First-principles data

α-cristobalite germania(001) slab, film thickness 7.3 Å by GGA-PBE → E_vac − E_VBM 8.1 eV
RbKBaSr5 (space group Amm2, No. 38) by PET-OMat-S (machine-learned potential) → speed of sound (shear waves, polycrystal) 1.266 km s⁻¹, Θ_D (elastic) 106.8 K
GeSi4C4Sn (space group Cm, No. 8), neutral interstitial carbon (C_i), 30 atoms per supercell by BLYP (remark: doubtful: the average over energy may be far from the value at the Fermi level itself, and can even change the other way) → electronic DOS in a window of about ±0.4 eV centered on the Fermi energy 0.040 states/eV per atom
LaNiSi2(001) slab (space group Cmcm, No. 63), film thickness 6.2 Å by MACE-MPA-0 (machine-learned potential) → E_surf 1.2 J m⁻²
wurtzite boron nitride, sulfur replacing nitrogen (S_N), substitution level 1/36 by GGA-PBEsol (remark: doubtful: it includes the strain energy of another functional's geometry) → substitution energy 8.5 eV
bismuth oxyselenide(100) slab (space group I4/mmm, No. 139), film thickness 3.9 Å by DFT-LDA → computed minimum direct band gap 1.488 eV
Sc2PCl2I, Br substituting for I in a sheet, 1 in 4 by HSE06 hybrid DFT → EA 3.1 eV
ZrAlC2 (space group P4/mmm), (110) surface, 9.1 Å film by DFT-LDA → electronic DOS in a window of about ±0.2 eV centered on the Fermi energy 0.594 states/eV per atom
zinc telluride(110) slab, film thickness 8.7 Å by r2SCAN meta-GGA → EA 3.1 eV; vs measured: ZnTe (F-43m): electron affinity = 3.5 eV (approximate value)
CsLaSi4 (space group C2221, No. 20) by r2SCAN meta-GGA (remark: doubtful: it includes the strain energy of another functional's geometry) → ΔH_f -0.2 eV per atom
In2PBi(11-20) slab (space group R3m, No. 160), film thickness 4.4 Å by PET-MAD-S 1.6 (machine-learned potential) → E_surf 0.3 J m⁻²
In2PN (space group P-4m2, No. 115), lead replacing indium (Pb_In), substitution level 1/16 by GGA-PBE → cell parameter a 3.907 Å, lattice parameter c 5.522 Å, average of the 4 shortest interatomic distances from the doping site 2.474 Å, relative change in volume per atom 1.139 %
Mn3Sn(0001) slab (space group P63/mmc, No. 194), film thickness 4.2 Å by GGA-PBEsol → electronic DOS in a window of about ±0.2 eV centered on the Fermi energy 1.385 states/eV per atom
MoWSe4 (space group P-3m1, No. 164) by PBE+D3(BJ) → cell parameter a 3.279 Å, lattice parameter c 25.52 Å
FeCo2, (0001) film, about 12 Å thick ({111} on the underlying cubic axes) by GGA-PBEsol → net magnetization 1.9 μB/atom
carbon (space group R-3m, No. 166), 2D sheet, 3-layer by rev-vdW-DF2 → mean NN distance 1.423 Å, vertical distance between the top and bottom atoms 6.875 Å, mean spacing of neighbouring layers 3.437 Å
rhombohedral SbI3 (space group R-3), Zn substituting for Sb, 25% Zn by r2SCAN+D3(BJ) → cell parameter a 7.278 Å, lattice parameter c 20.60 Å, average of the 6 shortest interatomic distances from the doping site 2.853 Å, relative change in volume per atom -5.415 %
In2PSb (space group R3m) by GGA-PBE → electronic DOS in a window of about ±0.2 eV centered on the Fermi energy 0.054 states/eV per atom
Ga2SeS, neutral gallium monovacancy (V_Ga) (next to 1 Ga, 2 S and 1 Se) in a sheet, 36 atoms per supercell by HSE06@PBE (remark: doubtful) → EA 5.9 eV
HgZnSe2 (space group P3m1, No. 156) by GGA-PBEsol (remark: doubtful) → G_H 18.22 GPa, E_VRH 49.28 GPa, c11 75.99 GPa, c12 45.06 GPa, c13 38.95 GPa, c33 106.5 GPa
NaGeNO (space group Pca21, No. 29) by MACE-MPA-0+D3(BJ) (machine-learned potential) → incompressibility 94 GPa
InAlPAs (space group R3m, No. 160), neutral interstitial arsenic (As_i), -1.5% biaxial strain in the (0001) plane of the ordered structure, 28-atom supercell, referenced to the pure elements by vdW-DF-cx (remark: doubtful: it includes the strain energy of another functional's geometry) → ΔE_f 2.9 eV
lanthanum copper oxytelluride(100) slab (space group P4/nmm, No. 129), film thickness 4.1 Å by GGA-PBEsol → EA 2.8 eV
TiVO4(100) slab (space group P-421m, No. 113), film thickness 6.8 Å by GGA-PBEsol → E_surf 0.8 J m⁻²